Simulation summary

an NbOI2-type monolayer of NbOBr2, at -1% biaxial strain, relaxed from a polar start; r2SCAN+rVV10 (remark: not checked against measurements); minimum Nb–O distance for 6-fold coordinated Nb 1.85 angstrom; max d(Nb-O) for CN(Nb) = 6 1.98 angstrom; minimum Nb–Br distance for 6-fold coordinated Nb 2.59 angstrom; max d(Nb-Br) for CN(Nb) = 6 2.67 angstrom